amorphous InGaZnO4 (cooled at 3 K/ps), H atom (neighbours Zn at 1.72 Å (which has 4 O), In at 1.96 Å (5 O); nearest O at 2.58 and 2.58 Å) at an O vacancy holding one H (charge +1; as H on metal; the missing O was bonded to 2 Ga and 1 Zn; nearest metals Ga at 1.8 Å, Ga at 2.0 Å, Zn at 2.7 Å, Zn at 2.9 Å and Zn at 3.2 Å) / r²SCAN (remark: such values missed their lab check, which had only other elements; a learned potential made the glass) / quadrupole coupling C_Q of ²H 0.035 MHz / field-gradient asymmetry η 0.63